Calculated properties

At the hybrid DFT (HSE06) level, substitutional Ta on the Sc site in ordered Sc$_{0.125}$Al$_{0.875}$N [#8] (alloy with an ordered atomic arrangement) shows a distance from the Ta atom to its nearest neighbour, N (charge +2) of 1.92 Å, a displacement of the Ta atom from the lattice site (charge +2) of 0.01 Å, a distance from the Ta atom to its nearest neighbour, N (charge +1) of 1.94 Å, a displacement of the Ta atom from the lattice site (charge +1) of 0.12 Å, a distance from the Ta atom to its nearest neighbour, N (charge 0) of 2.02 Å and a displacement of the Ta atom from the lattice site (charge 0) of 0.26 Å.